Calculated properties

nickel zirconium telluride Ni2ZrTe3 (P2_1/m) | r²SCAN+rVV10 | cell volume per atom 23.9 Å³ per atom
C13H8Br2ClNO (P-1) | r²SCAN+rVV10 | cell volume per atom 11.9 Å³ per atom